DFT results

compound, system, method, remark, result
SiMe3(OMe) adsorbed on α-quartz SiO2(0001) with 9.7 geminal silanols per nm², "non-dissociative adsorption, θ = 0.70 nm⁻²", HSE06-D3//r2SCAN+rVV10, the same calculation in r2SCAN+rVV10 missed its lab check, adsorption energy (negative if bound) -0.68 eV
low-density amorphous structure of InGaZnO4 at 5.53 grams per cubic centimetre, "O atom (bonded to 1 Ga and 2 Zn at 1.80 to 1.98 Å), pristine, quenched model 7", LAK on r2SCAN geometries, such values missed their lab check; a learned potential made the glass, ¹⁷O NMR quadrupolar coupling parameter C_Q 3.59 MHz